Simulation summary

compound	symmetry	functional	result
HgAgCl	Pmn2_1	r2SCAN+SOC	valence-band spin splitting Δv 34 meV; CB spin splitting 0.00 meV; k-linear conduction-band spin-splitting coefficient 0.13 eV Å
C2H8NO6P	P2_1/c	r2SCAN+SOC	valence-band spin splitting Δv 0.00 meV; valence-band spin-splitting coefficient α 0.00 eV Å; CB spin splitting 0.00 meV; k-linear conduction-band spin-splitting coefficient 0.00 eV Å
Ca2Fr3Cl7	I4/mmm	r2SCAN+SOC	valence-band spin splitting Δv 0.00 meV; valence-band spin-splitting coefficient α 0.00 eV Å; CB spin splitting 0.00 meV; k-linear conduction-band spin-splitting coefficient 0.00 eV Å
yttrium metaborate	Pca2_1	r2SCAN+SOC	valence-band spin splitting Δv 0.00 meV; CB spin splitting 0.00 meV
C8H24Br2N4	P21/c	r2SCAN+SOC	valence-band spin splitting Δv 0.00 meV; valence-band spin-splitting coefficient α 0.00 eV Å; CB spin splitting 0.00 meV; k-linear conduction-band spin-splitting coefficient 0.00 eV Å
CaHf15O31	P1	r2SCAN+SOC	valence-band spin splitting Δv 0.00 meV; valence-band spin-splitting coefficient α 0.05 eV Å; CB spin splitting 0.00 meV; k-linear conduction-band spin-splitting coefficient 0.05 eV Å
yttrium borate	Ama2	r2SCAN+SOC	valence-band spin splitting Δv 0.00 meV; CB spin splitting 0.00 meV
AgKSeCl6	P312	r2SCAN+SOC	valence-band spin splitting Δv 25 meV; valence-band spin-splitting coefficient α 0.16 eV Å; CB spin splitting 180 meV
Sr3WN4	C2/c	r2SCAN+SOC	valence-band spin splitting Δv 0.00 meV; valence-band spin-splitting coefficient α 0.00 eV Å; CB spin splitting 0.00 meV; k-linear conduction-band spin-splitting coefficient 0.00 eV Å
Al2Ca3Sb4	C2/c	r2SCAN+SOC	valence-band spin splitting Δv 0.00 meV; valence-band spin-splitting coefficient α 0.00 eV Å; CB spin splitting 0.00 meV; k-linear conduction-band spin-splitting coefficient 0.00 eV Å
C10H8N2O2	C2/c	r2SCAN+SOC	valence-band spin splitting Δv 0.00 meV; valence-band spin-splitting coefficient α 0.00 eV Å; CB spin splitting 0.00 meV; k-linear conduction-band spin-splitting coefficient 0.00 eV Å
TlAgHg2Cl8	P-1	r2SCAN+SOC	valence-band spin splitting Δv 0.00 meV; valence-band spin-splitting coefficient α 0.00 eV Å; CB spin splitting 0.00 meV; k-linear conduction-band spin-splitting coefficient 0.00 eV Å
CdHgS2	Pnma	r2SCAN+SOC	valence-band spin splitting Δv 0.00 meV; valence-band spin-splitting coefficient α 0.00 eV Å; CB spin splitting 0.00 meV; k-linear conduction-band spin-splitting coefficient 0.00 eV Å
K3TlIn2Cl6	C2/m	r2SCAN+SOC	valence-band spin splitting Δv 0.00 meV; valence-band spin-splitting coefficient α 0.00 eV Å; CB spin splitting 0.00 meV; k-linear conduction-band spin-splitting coefficient 0.00 eV Å
SnCaGe2O6	C2/c	r2SCAN+SOC	valence-band spin splitting Δv 0.00 meV; valence-band spin-splitting coefficient α 0.00 eV Å; CB spin splitting 0.00 meV; k-linear conduction-band spin-splitting coefficient 0.00 eV Å
CuRbSe4	P2_12_12_1	r2SCAN+SOC	valence-band spin splitting Δv 25 meV; CB spin splitting 0.00 meV